Computed values

compound & symmetry & functional & Hf 5d partial density of states at the Fermi level per eV per Hf atom & Zr 4d partial density of states at the Fermi level per eV per Zr atom & N 2p partial density of states at the Fermi level per eV per N atom \\
\hline
ordered Hf$_{1.5}$Zr$_{0.5}$N & #164 & r²SCAN & 0.91 & 0.86 & 0.13 \\